Calculated properties

PBEsol gives Rh_2 supported on non-terminated Ge(100) with a p(2×2) buckled-dimer structure (most stable structure found, including reactions with the surface) (remark: the same calculation in r2SCAN+rVV10 missed its lab check; an atom lies within the surface; may include a change of the surface itself; it reacts with the surface, and a lower structure may well be missing) an energy gain per atom on clustering of isolated adatoms (positive if clustering is favorable) of 0.68 eV.

rev-vdW-DF2//r²SCAN+rVV10 gives MoO2Cl2 adsorbed on a full inhibitor layer of 1-octanethiol (bound by OctSH + OH* → C8H17S* + H2O; 4.5 per nm²), less one molecule per cell, on amorphous Al₂O₃ with 7.2 OH/nm² (1.11 nm² periodic slab model) (remark: not checked against measurements; includes a rearrangement of the surface; one patch of a glass that a learned potential made; the slab has a lower form) a molecular adsorption energy (negative if bound) of -0.72 eV.

HSE06 ΔSCF on r²SCAN geometries predicts that a vacancy of O in rhombohedral LaAlO3 [R-3c] (charge 0, atom: Al with 5 O at 1.88 to 1.90 Å, 1.9 Å from the defect) (remark: such values missed their lab check, which had only other elements) has an Al 2p binding energy shift with respect to the pristine bulk of -0.44 eV.

r²SCAN-D4/SMD//B3LYP-D4 gives Si-N bond breaking by aqueous NH₄⁺/HF₂⁻ etchant in the Si nitride model cluster Si(NH₂)₃-NH₂ (associative reaction path, 1 M etchant as a preformed complex, 3 added explicit waters) (remark: this method missed its lab check) a free energy of the product complex with respect to the isolated reactants at 25 °C of -94.7 kJ mol⁻¹.

PBEsol predicts that SrTiO₃ (perovskite, 8 f.u. cell, 4 Ba in place of Sr) (one quasi-random cell, (001) film at -2% biaxial strain, space group P42mc) (remark: not checked against measurements; for one orientation of the dopants) has a softest optical mode frequency at Γ (40 atoms per cell, LO-TO splitting not included) of 91 cm-1 and a highest optic-mode wavenumber at the Brillouin-zone centre (cell of 40 atoms, LO–TO splitting omitted) of 820 cm-1.

ωB97M-V/SMD//B3LYP-D4 with no outer waters predicts that the aqueous conversion of [CrO2F2] (tetrahedral, singlet) to [CrO2F2(H2O)2] (octahedral, singlet) (balanced by liquid water) (remark: not checked against measurements) has a ΔG° at 25 °C of 16.0 kJ mol⁻¹.

r2SCAN predicts that an O atom (bonded to 1 Ga and 3 Zn; 3.01 Å from the defect) at interstitial H (charge +1; as a hydroxyl; nearest metals Ga at 2.2 Å, Zn at 2.4 Å, Zn at 2.5 Å, Zn at 2.6 Å and Ga at 2.7 Å) in amorphous GaZnO_x (Ga/Zn = 1/1) (remark: such values missed their lab check; a learned potential made the glass) has a ¹⁷O C_Q of 2.46 MHz and an asymmetry ηQ of the quadrupole coupling tensor of 0.55.

DD-PBE0 gives interstitial O in amorphous In-Ga-Zn oxide (In:Ga:Zn = 2:1:1) (at a site where it rests at charge 0 as a peroxide ion, with O bonded to Zn at 2.09 Å, Zn at 2.13 Å, In at 2.36 Å, and O bonded to Ga at 1.95 Å, Zn at 2.08 Å, In at 2.36 Å, Fermi level at the conduction band minimum, against ½O2) (remark: a learned potential made the glass; not checked against measurements, and a related check on crystals missed; a single hole may be bound too weakly; one site in one model; includes a lasting rearrangement of the glass) a defect formation energy, q = -1 of 0.09 eV.

r2SCAN gives Co migration by the vacancy mechanism in TiC [Fm-3m] (on Ti's site, paired with a vacancy of Ti) (remark: not checked against measurements) a solute–vacancy binding energy (positive = attractive) of 0.87 eV.

PW6B95-D3(BJ)//ωB97X-D3(BJ) predicts that the post-reaction complex of the ligand exchange WOCl₄ + AlH₃ → WH(O)Cl₃ + AlH₂Cl in the gas phase (singlet state) (remark: not checked against measurements) has a ΔH(298 K) relative to separated reactants of -173.2 kJ mol⁻¹.

RPBE on rescaled r²SCAN geometries predicts that a free-standing 1.19 nm thick (111) film of Au [Fm-3m] (5 atomic layers, 300 K, current along [10-1]) (remark: not checked against measurements) has a width-normalised ballistic conductance for a chemical potential shift of -0.2 eV of 13.6 G₀/nm, a width-normalised ballistic conductance for a chemical potential shift of -0.1 eV of 13.9 G₀/nm, a width-normalised ballistic conductance for a chemical potential shift of +0.1 eV of 14.1 G₀/nm and a width-normalised ballistic conductance for a chemical potential shift of +0.2 eV of 14.1 G₀/nm.

RPBE//rev-vdW-DF2 gives the reaction CH3N(CH3)CHC(CH3)O* → CH3N(CH)CH3* + CH3CO* on Ni-terminated δ-Ni2Si(100) (axes b < a < c) an intrinsic activation energy of the surface step, from the adsorbed reactant of 1.03 eV.

rev-vdW-DF2//r²SCAN+rVV10 predicts that the reaction Ru(dmbd)(CO)3 → Ru(dmbd)(CO)2* + CO* (Ru(dmbd)(CO)3 = tricarbonyl(2,3-dimethylbutadiene)ruthenium) at a full inhibitor layer of butanal (bound by butanal → C4H7O* + ½ H2; 5.6 per nm²), less one molecule per cell, on clean TiN(100) (1.78 nm² periodic slab model) (remark: not checked against measurements; a higher saddle may lie on the way; a spectator ligand has slipped on or left its metal; from a constrained structure, not a true saddle; its electronic state is in doubt) has an activation energy Ea referenced to the adsorbed state of 2.28 eV.

r2SCAN gives the 12 O atoms (those within 4 Å of the defect) at an O vacancy (charge 0; the missing O was bonded to 1 In, 2 Ga and 1 Zn; nearest metals Ga at 1.6 Å, In at 1.7 Å, Ga at 2.1 Å, Zn at 2.5 Å and Zn at 3.6 Å) in In-Ga-Zn oxide (amorphous, 1:2:1 metal atomic ratio) (remark: not checked against measurements; a learned potential made the glass) a mean initial-state ΔEB(O 1s) relative to the same atoms with no defect of 0.04 eV.

rev-vdW-DF2//r²SCAN+rVV10 predicts that acetic acid adsorbed on Si(100)-(2×1), with one F on each dimer atom (molecularly adsorbed at 0.85 per nm²) (remark: not checked against measurements; at best metastable, as a reacted form is lower in r2SCAN+rVV10) has an adsorption energy, defined as E(adsorbate/surface) − E(surface) − E(free adsorbate) of -0.67 eV.

ωB97M-V without VV10//ωB97X-D3(BJ) gives gaseous Ta(NEt)H3 (name: (ethylimido)trihydridotantalum) (remark: not checked against measurements) a mean static electronic polarisability of 12.0 Å^3.

rev-vdW-DF2 gives Cl in place of one Si atom 2.6 Å below the Si/Ti-terminated Ti5Si3(0001) surface (remark: this method missed its lab check on pure metals) a substitution energy of Cl for Si (Cl referenced to gas-phase HCl minus ½ H₂, Si to solid Si) of 1.94 eV and a solute segregation energy (zero at the corresponding site 5.1 Å deep, negative where this site is more stable) of -0.05 eV.

DD-PBE0 on HSE06 geometries gives zinc on the gallium site next to nitrogen incorporated on the oxygen sublattice in InGaZnO₄ (IGZO) [P2/m] (Ga/Zn row ordering, q = +3, S = 1/2, O site coordinated by 1 Ga and 3 In (mean 2.15 Å), approximate point group C1) a net unpaired spin on all gallium atoms combined of 0.00 electrons, a net unpaired spin on all indium atoms combined of 0.02 electrons, a net unpaired spin on all nitrogen atoms combined of 0.62 electrons, a net unpaired spin on all oxygen atoms combined of 0.34 electrons and a net unpaired spin on all zinc atoms combined of 0.02 electrons.

r2SCAN predicts that Ca-doped polar orthorhombic Hf₀.₅Zr₀.₅O₂ (Pca2₁) with Ca on 3.12% of cation sites and charge-compensating vacancies on 1.56% of O sites ((111) film, biaxial strain ε = 0%, one Zr₁₆Hf₁₅CaO₆₃ quasirandom cell, lowest-lying unconstrained +P to −P path found, 32 f.u.) (remark: not checked against measurements) has a ferroelectric switching barrier of 44.6 meV per formula unit.

RPBE + Boltzmann transport with electron-phonon scattering predicts that Li1 Pd2 Tl1 [I4/mmm] (remark: the same calculation in r2SCAN missed its lab check) has an a-axis phonon-limited resistivity at 295 K of 9.25 μΩ cm, an electrical resistivity due to phonon scattering at 295 K, current along c of 3.46 μΩ cm, a phonon-limited electrical resistivity at 295 K from the direction-averaged conductivity of 5.94 μΩ cm and an electron mean free path at 295 K, ρλ/ρph of 21.0 nm.

ωB97X-D3(BJ) gives gaseous SnF(OH)3⁻ (doublet, anion of: fluorotrihydroxotin) a Hirshfeld partial charge on tin of 0.41 e, a Hirshfeld partial charge on fluorine of -0.42 e, a lowest charge on any coordinated OH group from Hirshfeld population analysis of -0.33 e, a most positive Hirshfeld (stockholder) charge on a coordinated OH group of -0.32 e, an integrated spin density on the Sn atom (Hirshfeld partitioning) of 0.61 and an integrated spin density on the F atom (Hirshfeld partitioning) of 0.11.

PBEsol gives m-phase Hf₀.₅Zr₀.₅O₂ (P21/c), W dopant at 12.5% of cation sites, compensating cation vacancies at 6.25% of cation sites (σ = 0, single SQS configuration, Zr₁₄Hf₁₂W₄O₆₄) an average clamped static dielectric constant of 20.1, a lowest eigenvalue of the clamped static dielectric tensor of 17.6, a second-largest principal static permittivity at constant strain of 20.7 and a highest principal static k value at fixed strain of 22.0.

r²SCAN+rVV10 on rescaled rev-vdW-DF2 geometries predicts that atomic F on the Si-terminated NiSi2(111) surface (2.0 F atoms/nm², most stable site) (remark: the same calculation in rev-vdW-DF2 missed its lab check on pure metals) has an adsorption energy (F taken from gaseous HF minus ½ H2, negative if exothermic) of -1.72 eV.

HSE06 ΔSCF on r²SCAN+rVV10 geometries predicts that a Hf atom (in Cl3Hf; bonded to 3 Cl, and to 2 O of the surface) of the adsorbed product of the step O-H* + HfCl4 → O-HfCl3* + HCl on amorphous HfO₂ with 6.7 OH groups/nm² (coverage = 0.84/nm2) (remark: not checked against measurements; one small patch, and a learned potential made the glass; the product may have lower forms; less sure for a transition metal in a compound) has a ΔBE(Hf 4f7/2) vs. gas-phase HfCl₄ (reference Hf bonded to 4 Cl) of -3.05 eV.